First-principles data

compound, symmetry, system, theory, remark, result, experiment
V₄WRu(100) slab, Cmmm, 6.3 Å thin film, DFT-PBEsol, -, surface energy 3.3 J/m^2, -
Ta₂RuN₃(101̄0) slab, P6̄2m, 17.7 Å thin film, optB88-vdW, doubtful: it includes the strain energy of another functional's geometry, surface energy 3.3 J/m^2, -
WMo₂SSe₅, Cm, "2D slab, 2 ML", rev-vdW-DF2, doubtful, CBM depth below vacuum 4.4 eV, -
CaRuFeP2, I-4m2, -, DFT-HSE06, -, electronic density of states near the Fermi level (within about 0.4 eV) 0.242 states/eV per atom, -
Nb₃MoCo₈, P3m1, "neutral Nb vacancy (next to 12 Co, 1 Mo and 3 Nb), 36-atom supercell", r2SCAN+rVV10, -, electronic density of states near the Fermi level (within about 0.4 eV) 1.059 states/eV per atom; spin polarization near E_F -28.97 %; total magnetic moment per cell 43.11 μB; largest on-site spin moment 1.837 μB, -
WTiO₄(110) slab, I4₁md, 11.9 Å thin film, DFT-r2SCAN, -, WF 4.7 eV, -
TiNb₅C₃, R3, -, DFT (LDA), -, electronic density of states near the Fermi level (within about 0.4 eV) 0.629 states/eV per atom, -
Zn2SnO4, Cmmm, "(110) surface, 14.4 Å film", WC, doubtful: it includes the strain energy of another functional's geometry, surface energy 0.4 J/m^2, -
cubic SrTiO3, Pm-3m, -, evGW0@r2SCAN, -, computed widest band gap in the vicinity of the Fermi level 3.141 eV; computed E_LUMO − E_HOMO 3.141 eV, band gap 3.25 eV (cubic perovskite)
K₂IrF₆, P3̄m1, -, DFT-HSE06, -, computed widest band gap in the vicinity of the Fermi level 2.504 eV; computed E_LUMO − E_HOMO 1.945 eV; largest on-site spin moment 0.797 μB, -
TiPd₈(001) slab, I4/mmm, 3.9 Å thin film, MS-PBEl, -, WF 4.7 eV, -
Zr2Ni3CuGa2, P3m1, "Sn substituting for Ga (next to 3 Cu and 3 Ni), 1 in 8", DFT-HSE06, doubtful: it includes the strain energy of another functional's geometry, substitution energy E_sub 0.3 eV, -
ordered Si₀.₅Ge₀.₂₅Sn₀.₂₅, I2₁2₁2₁, "neutral antisite Si on the Sn sublattice, 32-atom cell, chemical potentials of the pure elements", MS2, doubtful: it includes the strain energy of another functional's geometry, formation energy -0.2 eV, -
Fe2NiPt, P4/mmm, -, WC, doubtful: it includes the strain energy of another functional's geometry, formation energy referenced to the P4/mmm phases of FePt and FeNi -16.32 meV atom⁻¹, -
rock salt ScAs, -, -, DFT-PBEsol, -, electronic density of states near the Fermi level (within about 0.2 eV) 0.139 states/eV per atom, -
NbAuSe₂(112̄0) slab, P6₃/mmc, 8.5 Å thin film, HSE12s+SOC, -, computed VBM–CBM gap 0.0 eV, -